| crystal | functional | remark | activation barrier from the adsorbed reactant [eV] | energy of the transition state relative to the gas-phase reactant [eV] |
|---|---|---|---|---|
| the reaction CF4* → CF3* + F* on Mo(110) | r2SCAN+rVV10//rev-vdW-DF2 | the same calculation in rev-vdW-DF2 missed its lab check | 1.16 | 0.95 |